First-principles data

[LDA] rhombohedral CsI2Cl (R-3m): mixing energy relative to CsCl3 and CsI3 in the R-3m structure = 111.9 meV atom⁻¹